compound	case	method	result
SiH₄ on the Si-terminated C49-TiSi₂(021) surface (a < c < b)	-	rev-vdW-DF2	shortest bond from adsorbate H to surface Ti 1.94 Å; longest Si-H bond length within the adsorbate 1.54 Å
SiH(NMe2)3 adsorbed on bare TiN(100)	intact molecule, surface coverage 0.86 nm^-2	vdW-DF2	shortest bond from adsorbate H to surface Ti 1.90 Å